Within r2SCAN+rVV10, the ilmenite polymorph of BiScO₃ (R3̄, stress-free) (remark: not checked against measurements; the ilmenite-type cell's phonons weren't tested) is found to have a ⟨Bi–X⟩ bond length of 2.111 Å, an effective coordination number (ECN) of bismuth of 3, a ⟨Sc–X⟩ bond length of 2.105 Å and an effective coordination number (ECN) of scandium of 6.